Simulation summary

Nb2Ru (space group I4/mmm) by hybrid DFT (HSE06) → density of states within about 0.2 eV of the Fermi level 0.508 states/eV per atom, mean Fermi velocity 5.722 10⁵ m/s
Mo3Se2S2 (space group #12) by DFT-PBEsol → volume 17 Å³/atom
NbCo4B2 (space group #65), ferromagnetic by hybrid DFT (HSE06) → density of states within about 0.2 eV of the Fermi level 0.301 states/eV per atom, spin polarisation near the Fermi level -23.65 %, largest spin moment on one atom 1.824 μB
ReTe2Cl12 (space group P-1), +1.2% uniaxial strain along [001] by B1WC → calculated band gap 2.1 eV
NbRuCoPt (space group Pmmm), -1.5% biaxial strain in the (001) plane by DFT (r2SCAN) → lattice constant a 3.686 Å, lattice constant b 3.715 Å, lattice constant c 4.004 Å, density 13.57 g/cm³, mean distance to the nearest neighbour 2.617 Å, shortest distance from Nb to its first shell of neighbours 2.617 Å
C16H4Cl4N4 (space group #2), at 6 gigapascals by DFT (LDA) → mean electron mass 1.08 m_e
TiCo2PtAl2 (space group #38), at the lattice parameters of TiCo2NiAl2 by DFT (LDA) → net moment 0.0 μB/atom
Y2OsNiGe4 (space group #38) by hybrid DFT (HSE06) → lowest optical phonon at the zone centre (negative if imaginary) 44.04 cm⁻¹
cesium nitrite (CsNO2) (space group #152) by hybrid DFT (HSE06) → energy of formation -0.9 eV/atom; vs experiment: CsNO2 (Pm-3m): formation enthalpy -85 kcal/mol (298 K)
NbRuCoAl9 (space group R3) by PET-OMat-S (machine-learned potential) → elastic constant C44 77.60 GPa, Poisson's ratio (Hill average) 0.294, longitudinal speed of sound in a polycrystal 6.466 km/s, transverse speed of sound in a polycrystal 3.490 km/s, elastic Debye temperature 468.9 K
CdZn4Se5 (space group I4/mmm) by DFT (r2SCAN) → density of states within about 0.2 eV of the Fermi level 0.264 states/eV per atom
W2MoReSe8 (space group Imm2), +1% biaxial strain in the (010) plane by r²SCAN+D3(BJ) → volume 21 Å³/atom